Simulation summary

monoclinic RuIr3Co (space group C2/m); vdW-DF2; density of states N(E) averaged over approximately E_F ± 0.2 eV: 1.049 states/eV per atom; spin polarisation of the electronic states near the Fermi level: -5.16 %; maximum atom-resolved spin moment: 1.512 μ_B
cubic titanium trialuminide, (111) surface, 9.1 Å film; DFT-PBEsol; density of states N(E) averaged over approximately E_F ± 0.2 eV: 0.422 states/eV per atom
BaAg2BiAs (space group P4/nmm), (100) surface, 7.0 Å film; DFT (r2SCAN) (remark: doubtful); density of states N(E) averaged over approximately E_F ± 0.2 eV: 0.527 states/eV per atom
orthorhombic W2NiB2 (space group Immm), (010) surface, 9.1 Å film; DFT-PBEsol; density of states N(E) averaged over approximately E_F ± 0.2 eV: 0.358 states/eV per atom
rhombohedral HfTaNb2C4 (space group R3m); TM; density of states N(E) averaged over approximately E_F ± 0.2 eV: 0.302 states/eV per atom
rhombohedral Y2Pt6P (space group R-3m), (0001) surface, 11.3 Å film; hybrid DFT (HSE06); density of states N(E) averaged over approximately E_F ± 0.2 eV: 0.161 states/eV per atom
SrNi4Sn2, (101)-oriented slab, about 8 Å thick; DFT-PBEsol; density of states N(E) averaged over approximately E_F ± 0.2 eV: 0.763 states/eV per atom
tetragonal TiRuRhZn (space group P4mm), (110) surface, 4.3 Å film; DFT-PBEsol (remark: doubtful); density of states N(E) averaged over approximately E_F ± 0.2 eV: 1.297 states/eV per atom
trigonal Ta2Nb (space group P-3m1), (10-10) surface, 16.1 Å film; WC; density of states N(E) averaged over approximately E_F ± 0.2 eV: 1.415 states/eV per atom
TiCo3, (0001)-oriented slab, about 8 Å thick, with Pt for the outermost Ti; WC; density of states N(E) averaged over approximately E_F ± 0.2 eV: 1.115 states/eV per atom; spin polarisation of the electronic states near the Fermi level: -54.08 %; maximum atom-resolved spin moment: 1.506 μ_B
V2Mn3Al (space group P4/mmm); r2SCAN+rVV10 (remark: doubtful); density of states N(E) averaged over approximately E_F ± 0.2 eV: 0.417 states/eV per atom; spin polarisation of the electronic states near the Fermi level: 25.51 %; maximum atom-resolved spin moment: 3.108 μ_B
triclinic Ag5In2Sn2 (space group P-1), (001) surface, 11.2 Å film; PBEsol+D3+SOC; density of states N(E) averaged over approximately E_F ± 0.2 eV: 0.327 states/eV per atom
tetragonal YbRu2Ge2 (space group I4/mmm), (100) surface, 8.4 Å film; r2SCAN+SOC (remark: doubtful: the average over energy may be far from the value at the Fermi level itself, and can even change the other way); density of states N(E) averaged over approximately E_F ± 0.2 eV: 2.548 states/eV per atom
monoclinic Ru2Ir3Co2 (space group C2/m); DFT-PBEsol; density of states N(E) averaged over approximately E_F ± 0.2 eV: 1.183 states/eV per atom; spin polarisation of the electronic states near the Fermi level: -0.22 %; maximum atom-resolved spin moment: 1.053 μ_B
orthorhombic Ni3Ge (space group Pmmn), (001) surface, 8.6 Å film; hybrid DFT (HSE06); density of states N(E) averaged over approximately E_F ± 0.2 eV: 0.468 states/eV per atom
Ir4Rh4Ni, (110)-oriented slab, about 11 Å thick (on the ordered crystal's own axes), with Pd for the outermost Ir; hybrid DFT (HSE06); density of states N(E) averaged over approximately E_F ± 0.2 eV: 0.922 states/eV per atom